{"formula": "(NH4)2ReF6", "sg": "P-3m1", "xc": "r2SCAN+rVV10", "mean net atomic charge of N from Bader analysis [e]": -1.13, "mean net atomic charge of H from Bader analysis [e]": 0.51, "mean net atomic charge of Re from Bader analysis [e]": 2.51, "mean net atomic charge of F from Bader analysis [e]": -0.72}
{"formula": "BaY2Cl8", "sg": "C2/c", "xc": "r2SCAN+rVV10", "energy above the convex hull [meV/atom]": 32, "cohesive energy [eV atom⁻¹]": 4.72, "ρ [g/cm^3]": 3.39}
{"formula": "C20H22N4O6S2", "sg": "P-1", "xc": "r2SCAN+rVV10", "H–O nearest-neighbor distance [Å]": 1.02, "C–H nearest-neighbor distance [Å]": 1.08, "C–O nearest-neighbor distance [Å]": 1.22, "shortest N–N bond length [Å]": 1.31, "C–N nearest-neighbor distance [Å]": 1.34, "shortest C–C bond length [Å]": 1.38}
{"formula": "Ag3TcBr2F6", "sg": "C2/m", "xc": "DFT (r2SCAN)", "average technetium spin moment with its induced spin polarisation included [μ_B]": 2}
{"formula": "ZnGa2O4", "sg": "Imma", "xc": "r2SCAN shifted to the HSE06 gap", "lowest photon energy with direct absorption coefficient α_dir ≥ 1 μm⁻¹ [eV]": 4.42, "theoretical absorption onset relative to the band gap [eV]": 1.05, "lowest photon energy with direct absorption coefficient α_dir ≥ 10 μm⁻¹ [eV]": 5.08, "direct contribution to the absorption coefficient at 589 nm [per μm]": 0.00, "ideal PCE at 0.5 μm absorber thickness (direct transitions only) [%]": 0.1}
{"formula": "SrCu12", "sg": "I4/mmm", "xc": "DFT (r2SCAN)", "width of the energy range where the principal components of Re ε differ in sign [eV]": 0.00, "⟨ε_2^inter⟩ (800–2500 nm)": 50}
{"formula": "HfZrCSb", "sg": "P6_3mc", "xc": "DFT (r2SCAN)", "enthalpy of formation [eV atom⁻¹]": -0.87}
{"formula": "FeSn2", "sg": "Fm-3m", "xc": "DFT (r2SCAN)", "theoretical E_g (with SOC) [eV]": 0.00}
{"formula": "Cs2Yb2AsP", "sg": "P4mm", "xc": "r2SCAN+rVV10", "400–700 nm absorption cross section per volume of a sphere in water in the small-particle limit [μm²/μm³]": 4.6, "700–1350 nm absorption cross section per volume of a sphere in water in the small-particle limit [μm²/μm³]": 6.2}
{"formula": "Ag2AtF·H2O", "sg": "P2_1", "xc": "r2SCAN+rVV10", "electron effective mass m* [m0]": 0.20}
{"formula": "BaNi2Ge2", "sg": "C2/m", "xc": "DFT (r2SCAN)", "bare Drude plasma energy [eV]": 3.19, "smallest principal value of unscreened ħω_p [eV]": 2.96, "energy of the lowest plasmon mode [eV]": 12.17, "localized surface plasmon resonance quality factor −ε_1/ε_2 at 633 nm": 0.22, "solar absorptance α_s (opaque) [%]": 50, "T_vis of a 10 nm film [%]": 38}
{"formula": "UZr2F11", "sg": "Ibam", "xc": "hybrid DFT (HSE06)", "theoretical smallest valence-to-conduction band separation at the same k-point [eV]": 2.04}
{"formula": "Pa2NpO7", "sg": "R-3m", "xc": "r2SCAN shifted to the HSE06 gap", "n_∞": 2.20, "electronic part of the relative permittivity (ε_el)": 4.85, "index of refraction at 589 nm": 2.26, "zero-frequency electronic birefringence Δn(0)": 0.026, "refractive-index anisotropy at 589 nm": 0.019, "reciprocal dispersive power": 25}
{"formula": "KMn(HCO2)3", "sg": "C2/c", "xc": "r2SCAN+U", "electron effective mass at 7° from [101] [m0]": 4.5, "electron mass parallel to the b-axis [m0]": 14, "electron effective mass at 23° from the c axis [m0]": 22}
{"formula": "TiMnIr2", "sg": "Fm-3m", "xc": "DFT (r2SCAN)", "ε_2 at 0.5 eV excluding the intraband (Drude) term": 42, "ε_2 at 0.75 eV excluding the intraband (Drude) term": 44, "ε_2 at 1 eV excluding the intraband (Drude) term": 40, "ε_2 at 1.25 eV excluding the intraband (Drude) term": 36, "ε_2 at 1.5 eV excluding the intraband (Drude) term": 25, "ε_2 at 2 eV excluding the intraband (Drude) term": 36}
{"formula": "K2NiPuO6", "sg": "I4/mmm", "xc": "r2SCAN+U", "m(Ni) [μ_B]": 1.12, "m(Pu) [μ_B]": 1.30}